PBE+D3 gives Br<sub>2</sub>Cl<sub>2</sub>Cs<sub>3</sub>Rb (I4/mmm) a bulk modulus of 11 GPa. MACE-MPA-0 (machine-learned potential) gives Al<sub>3</sub>GaN<sub>3</sub>P (P3m1) a bulk modulus of 142 GPa. DFT (PBEsol) predicts that AgAuMg<sub>2</sub> (Fm-3m) has a bulk modulus of 84 GPa. PET-OMat-S (machine-learned potential) predicts that B<sub>2</sub>CoFe (P2<sub>1</sub>/m) has a bulk modulus of 280 GPa. SevenNet-l3i5 (machine-learned potential) predicts that CsGaS<sub>2</sub>-mC16 has a bulk modulus of 12 GPa. PET-OMAD-S+D3(BJ) (machine-learned potential) gives AsBrCaSr (P4/mmm) a bulk modulus of 39 GPa. DFT (PBEsol) gives ordered Na<sub>2</sub>Se<sub>0.25</sub>S<sub>0.75</sub> (Pm-3m) a bulk modulus of 29 GPa. SevenNet-l3i5 (machine-learned potential) gives rock-salt ZrC (Fm-3m) a bulk modulus of 224 GPa. Experimentally, it has a bulk modulus of 206 GPa (298 K). DFT-LDA gives Al<sub>2</sub>AsInP<sub>2</sub> (P3m1) a bulk modulus of 78 GPa. MACE-MPA-0 (machine-learned potential) gives NbHfGe$_2$O$_8$ (P422) a bulk modulus of 219 GPa. r2SCAN meta-GGA gives Zr4NiPd3Sn4 (P-43m) a bulk modulus of 129 GPa. PET-OMAD-S (machine-learned potential) predicts that ScIn3N4 (Pm-3m) has a bulk modulus of 183 GPa. PET-OMat-S (machine-learned potential) predicts that Hf3VO8 (C2/m) has a bulk modulus of 208 GPa. DFT (PBEsol) predicts that Ta2W2CN3 (P3m1) has a bulk modulus of 379 GPa. SevenNet-l3i5 (machine-learned potential) gives ordered Hf<sub>2</sub>Al<sub>0.75</sub>Ga<sub>0.25</sub> (P422) a bulk modulus of 113 GPa. DFT (PBE) gives GeMg<sub>2</sub>O<sub>8</sub>SiZn<sub>2</sub> (Imm2) a bulk modulus of 169 GPa.